{"formula": "Ag(111) (clean surface)", "case": "surface Ag atom (bonded to 9 Ag, and to N of the adsorbate; level with the adsorbate-free surface's top heavy atom; one of 2 alike) beside the adsorbed product of the step N2H4 → NHNH2* + H* (N2H4 dissociates at a bond to H), θ = 0.87 nm⁻²", "xc": "r2SCAN on r2SCAN+rVV10 geometries", "remark": "the product may have lower forms", "ground-state Bader charge of Ag [e]": 0.14, "Ag Bader charge (core-hole state, incl. hole charge) [e]": 0.57}